Calculated properties

With DFT (r2SCAN), we obtain for Mg3RhBi (Pmma, orthorhombic) a dip position in the reflection spectrum of 520 nm and a reflectance at the dip of 50 %.
Calculations on NiGeP3 (Cc) with DFT (r2SCAN) yield a dip position in the reflection spectrum of 410 nm and a reflectance at the dip of 42 %.
With DFT (r2SCAN), we obtain for YRh3Sn2 (P6/mmm) a dip position in the reflection spectrum of 520 nm and a reflectance at the dip of 43 %.
Calculations on KBaHg6 (P-6m2) with DFT (r2SCAN) yield a dip position in the reflection spectrum of 550 nm and a reflectance at the dip of 20 %.
With DFT (r2SCAN), we obtain for Ni5Zn4In (P4/mmm, tetragonal) a dip position in the reflection spectrum of 390 nm and a reflectance at the dip of 28 %.
Calculations on MoPt2Si3 (Pmc21, orthorhombic) with DFT (r2SCAN) yield a dip position in the reflection spectrum of 510 nm and a reflectance at the dip of 43 %.
Calculations on ZrZnIn (Cmmm) with DFT (r2SCAN) yield a dip position in the reflection spectrum of 610 nm and a reflectance at the dip of 44 %.
Calculations on LaCu2Sb2O4S2 (I4/mmm, tetragonal) with r²SCAN+rVV10 yield a dip position in the reflection spectrum of 490 nm and a reflectance at the dip of 20 %.
Calculations on Ti4Ir5Zn (P4/mmm, tetragonal) with DFT (r2SCAN) yield a dip position in the reflection spectrum of 540 nm and a reflectance at the dip of 52 %.
With DFT (r2SCAN), we obtain for Sc2NiPd (Fm-3m, cubic) a dip position in the reflection spectrum of 460 nm and a reflectance at the dip of 31 %.
Calculations on Pt3GeBi5 (P31m) with r²SCAN+rVV10 yield a dip position in the reflection spectrum of 650 nm and a reflectance at the dip of 60 %.
With DFT (r2SCAN), we obtain for Ta6W (C2/m) a dip position in the reflection spectrum of 540 nm and a reflectance at the dip of 43 %.